Compound	Case	Theory	Remark	Energy of molecular adsorption, with negative values meaning bound [eV]
amorphous SiO2 with 4.1 OH/nm²	(cyclopentadienyl)tris(dimethylamido)hafnium adsorbed on a full inhibitor layer of pivalic acid (bound by tBuCOOH + OH* → C5H9O2* + H2O; 2.8 per nm²), slab cell with a surface area of 1.45 nm²	r²SCAN+rVV10	not checked against measurements; one patch of a glass that a learned potential made; the slab has a lower form	-0.89